crystal, system, theory, remark, bond dissociation energy at 0 K [eV]
H₂S₂(g) dissociating to SH(g) + SH(g), parent molecule: disulfane, ωB97M-V//ωB97X-D3(BJ), not checked against measurements, 2.72
the gas-phase dissociation Cu(CO)2 → Cu(CO) + CO, -, PBE0-D3(BJ)//ωB97X-D3(BJ), not checked against measurements, 1.29
gas-phase dissociation Hf(CH2Ph)Cl3 → Hf(CH2Ph)Cl2 + Cl, -, B2GP-PLYP-D3(BJ)//ωB97X-D3(BJ), not checked against measurements, 5.15
gas-phase dissociation SiI(NMe2)2 → SiI(NMe2) + NMe2, -, ωB97M-V//ωB97X-D3(BJ), not checked against measurements, 1.90
Mo(OH)₃ + OH dissociation channel of the isolated Mo(OH)₄ molecule, -, ωB97M-V//ωB97X-D3(BJ), not checked against measurements, 3.58
the gas-phase dissociation HC3N → NCCC + H, parent molecule: cyanoacetylene, B2GP-PLYP-D3(BJ)//ωB97X-D3(BJ), not checked against measurements; spin-contaminated, 5.92
the gas-phase dissociation Rh(NH2) → Rh + NH2, -, CCSD(T)//ωB97X-D3(BJ), not checked against measurements; a ground state's spin is unsure; an atom's spin-orbit lowering may be too small, 2.54
the gas-phase dissociation SnH(NH2)3 → Sn(NH2)3 + H, -, r2SCAN-D4//ωB97X-D3(BJ), not checked against measurements, 2.74
gas-phase dissociation BMe3(NH3) → BMe2(NH3) + CH3, -, B2GP-PLYP-D3(BJ)//ωB97X-D3(BJ), not checked against measurements, 4.05
gas-phase dissociation SnMe3(GeH3) → SnMe3 + GeH3, -, ωB97M-V//ωB97X-D3(BJ), not checked against measurements, 2.76
dissociation of RuOI into RuO and I in the gas phase, -, r2SCAN-D4//ωB97X-D3(BJ), not checked against measurements; a ground state's spin is unsure, 2.62
dissociation of MoH₃ into MoH₂ and H in the gas phase, -, r2SCAN-D4//ωB97X-D3(BJ), not checked against measurements, 2.44